Calculated properties

When a Ga atom (bonded to 4 O; 3.03 Å from the defect) (the lower in coupling of 2 such) at an O vacancy (charge +2; the missing O was bonded to 1 In, 1 Ga and 1 Zn; nearest metals Zn at 2.3 Å, Zn at 2.8 Å, Ga at 3.0 Å, Ga at 3.0 Å and In at 3.2 Å) in InGaZnO$_{4}$ quenched into the amorphous state at 3 K ps⁻¹ is calculated with LAK on r2SCAN geometries (remark: such values missed their lab check; a learned potential made the glass), the quadrupole coupling C_Q of ⁷¹Ga is 10.9 MHz.